PBEsol gives the Pt-Au-Cu compound PtAu₄Cu₃ (space group Pmmm) a volume per atom of 14.7 Å³/atom.

PBEsol gives BaHfAsPO8 (space group Cm) (+0.8% biaxial strain in the (100) plane) a volume per atom of 15.4 Å³/atom.